Computed values

* LaFeO3 (space group Imma): GGA-PBEsol (remark: doubtful) total energy with respect to the P4/mbm structure -7.690 meV atom⁻¹